Calculated properties

We ran LAK on r2SCAN geometries on an In atom (bonded to 5 O and 1 H; to 5 O without the defect; 2.01 Å from the defect) at an O vacancy holding one H (charge +1; as H on metal; the missing O was bonded to 2 In, 1 Ga and 1 Zn; nearest metals In at 2.0 Å, In at 2.1 Å, Ga at 2.7 Å, Zn at 2.9 Å and Zn at 3.0 Å) in amorphous oxide with a metal composition of In:Ga:Zn = 3:2:1 (remark: such values missed their lab check, which had only other elements; a learned potential made the glass) and found that its ¹¹⁵In nuclear quadrupole coupling constant (C_Q) is -147 MHz.

We ran r2SCAN on an In atom (bonded to 5 O; to 6 O without the defect; 2.46 Å from the defect) at an O vacancy (charge +2; the missing O was bonded to 2 In and 1 Zn; nearest metals Zn at 2.1 Å, In at 2.5 Å, In at 2.5 Å, Zn at 2.6 Å and In at 3.4 Å) in amorphous InZnO_x (In/Zn = 5/1) (remark: such values missed their lab check, which had only other elements; a learned potential made the glass; the sign means little, as η is near 1) and found that its ¹¹⁵In nuclear quadrupole coupling constant (C_Q) is -238 MHz and its η_Q is 0.93.

When an In atom (bonded to 6 O; 3.84 Å from the defect) at an O vacancy (charge 0; the missing O was bonded to 2 In and 1 Ga; nearest metals Ga at 1.6 Å, In at 1.9 Å, In at 2.6 Å, Ga at 3.1 Å and In at 3.6 Å) in amorphous InGaO_x (In/Ga = 2/1) is calculated with HSE06 on r2SCAN geometries (remark: such values missed their lab check, which had only other elements; a learned potential made the glass), the ¹¹⁵In nuclear quadrupole coupling constant (C_Q) is -251 MHz.

We ran r2SCAN on an In atom (bonded to 5 O; to 6 O without the defect; 2.57 Å from the defect) at interstitial H (charge +1; as a hydroxyl; nearest metals Zn at 2.6 Å, In at 2.6 Å, Ga at 2.6 Å, In at 2.7 Å and Zn at 2.8 Å) in non-crystalline InGaZnO4 (remark: such values missed their lab check, which had only other elements; a learned potential made the glass; includes a lasting rearrangement of the glass) and found that its ¹¹⁵In nuclear quadrupole coupling constant (C_Q) is -229 MHz and its η_Q is 0.61.

When an In atom (bonded to 6 O; 3.95 Å from the defect) at an O vacancy holding one H (charge +1; as H on metal; the missing O was bonded to 3 In and 1 Ga; nearest metals In at 2.0 Å, In at 2.4 Å, Ga at 2.5 Å, In at 2.6 Å and In at 2.8 Å) in amorphous InGaO_x (In/Ga = 3/1) is calculated with LAK on r2SCAN geometries (remark: such values missed their lab check, which had only other elements; a learned potential made the glass; includes a lasting rearrangement of the glass; the sign means little, as η is near 1), the ¹¹⁵In nuclear quadrupole coupling constant (C_Q) is 184 MHz.

When an In atom (bonded to 5 O; 3.78 Å from the defect) at an O vacancy (charge +2; the missing O was bonded to 1 Ga and 3 Zn; nearest metals Zn at 2.2 Å, Ga at 2.2 Å, Zn at 2.2 Å, Zn at 2.6 Å and Ga at 3.2 Å) in amorphous oxide with a metal composition of In:Ga:Zn = 2:1:3 is calculated with LAK on r2SCAN geometries (remark: such values missed their lab check, which had only other elements; a learned potential made the glass; includes a lasting rearrangement of the glass), the ¹¹⁵In nuclear quadrupole coupling constant (C_Q) is -153 MHz.

We ran HSE06 on r2SCAN geometries on an In atom (bonded to 5 O; 2.87 Å from the defect) at an O vacancy holding two H (charge +2; as one H on metal and a hydroxyl; the missing O was bonded to 4 In; nearest metals In at 2.1 Å, In at 2.3 Å, In at 2.5 Å, In at 2.6 Å and Ga at 3.3 Å) in amorphous oxide with a metal composition of In:Ga:Zn = 4:1:1 (remark: such values missed their lab check, which had only other elements; a learned potential made the glass) and found that its ¹¹⁵In nuclear quadrupole coupling constant (C_Q) is -271 MHz.

When an In atom (neighbours O at 2.08, 2.15, 2.24 and 2.31 Å; H at 1.76 Å; nearest metal Zn at 2.95 Å; 1.76 Å from the defect) at interstitial H (charge -1; as H on metal; nearest metals In at 1.8 Å, Zn at 2.5 Å, Zn at 2.6 Å, Zn at 2.7 Å and Zn at 3.2 Å) in amorphous InZnO_x (In/Zn = 1/3) is calculated with HSE06 on r2SCAN geometries (remark: such values missed their lab check, which had only other elements; a learned potential made the glass; usually not the lowest form at this charge), the ¹¹⁵In nuclear quadrupole coupling constant (C_Q) is -318 MHz and the η_Q is 0.55.

We ran HSE06 on r2SCAN geometries on an In atom (bonded to 5 O; to 6 O without the defect; 2.25 Å from the defect) at an O vacancy (charge 0; the missing O was bonded to 4 In; nearest metals In at 1.7 Å, In at 2.2 Å, In at 2.3 Å, In at 2.6 Å and In at 3.8 Å) in non-crystalline In2O3 (remark: such values missed their lab check, which had only other elements; a learned potential made the glass; it may ionize in a larger cell; includes a lasting rearrangement of the glass) and found that its ¹¹⁵In nuclear quadrupole coupling constant (C_Q) is -269 MHz.

When an In atom (bonded to 6 O at 2.10 to 2.36 Å) in amorphous InGaO_x (In/Ga = 1/2) (defect-free, melt-quenched sample 6) is calculated with LAK on r2SCAN geometries (remark: such values missed their lab check, which had only other elements; a learned potential made the glass), the ¹¹⁵In nuclear quadrupole coupling constant (C_Q) is 269 MHz.

We ran LAK on r2SCAN geometries on an In atom (bonded to 4 O at 2.00 to 2.09 Å) in amorphous oxide with a metal composition of In:Ga:Zn = 1:4:1 (defect-free, melt-quenched sample 6) (remark: such values missed their lab check, which had only other elements; a learned potential made the glass) and found that its ¹¹⁵In nuclear quadrupole coupling constant (C_Q) is 184 MHz.

When an In atom (bonded to 5 O; 3.09 Å from the defect) at an O vacancy with one H 4.2 Å away (charge -1; as H on metal; the missing O was bonded to 2 In and 2 Zn; the metals nearest to the vacant site are In at 1.6 Å, Zn at 2.0 Å, Zn at 2.5 Å, In at 3.1 Å and Zn at 3.3 Å) in amorphous InZnO_x (In/Zn = 1/2) is calculated with HSE06 on r2SCAN geometries (remark: such values missed their lab check, which had only other elements; a learned potential made the glass; it may ionize in a larger cell; metals trap two of the electrons, and in HSE06 such forms are almost never as stable as charge +1), the ¹¹⁵In nuclear quadrupole coupling constant (C_Q) is -239 MHz.

When an In atom (bonded to 5 O; 3.48 Å from the defect) at interstitial H (charge -1; as a hydroxyl; nearest metals Zn at 2.3 Å, In at 2.5 Å, Zn at 2.5 Å, Zn at 2.7 Å and In at 3.0 Å) in amorphous In-Zn oxide (In:Zn = 1:1) is calculated with r2SCAN (remark: such values missed their lab check, which had only other elements; a learned potential made the glass; it may ionize in a larger cell; metals trap two of the electrons, and in HSE06 such forms are almost never as stable as charge +1; includes a lasting rearrangement of the glass), the ¹¹⁵In nuclear quadrupole coupling constant (C_Q) is -290 MHz and the η_Q is 0.39.

We ran r2SCAN with semicore states on an In atom (bonded to 6 O at 2.06 to 2.40 Å) in amorphous In-Zn oxide (In:Zn = 2:1) (defect-free, quenched sample 5) (remark: such values missed their lab check, which had only other elements; a learned potential made the glass; the sign means little, as η is near 1) and found that its ¹¹⁵In nuclear quadrupole coupling constant (C_Q) is 244 MHz.

We ran r2SCAN on an In atom (bonded to 6 O; 3.50 Å from the defect) at an O vacancy holding two H (charge +2; as one H on metal and a hydroxyl; the missing O was bonded to 2 Ga and 1 Zn; nearest metals Ga at 1.8 Å, Zn at 1.9 Å, Ga at 2.8 Å, Ga at 3.2 Å and In at 3.5 Å) in amorphous oxide with a metal composition of In:Ga:Zn = 10:1:1 (remark: such values missed their lab check, which had only other elements; a learned potential made the glass) and found that its ¹¹⁵In nuclear quadrupole coupling constant (C_Q) is 259 MHz and its η_Q is 0.49.

When an In atom (bonded to 5 O; to 6 O without the defect; 2.42 Å from the defect) at an O vacancy (charge 0; the missing O was bonded to 3 In and 1 Ga; nearest metals Ga at 1.5 Å, In at 2.0 Å, In at 2.4 Å, In at 2.5 Å and Ga at 3.5 Å) in amorphous In-Ga oxide (In:Ga = 1:1) is calculated with LAK on r2SCAN geometries (remark: such values missed their lab check, which had only other elements; a learned potential made the glass), the ¹¹⁵In nuclear quadrupole coupling constant (C_Q) is 190 MHz.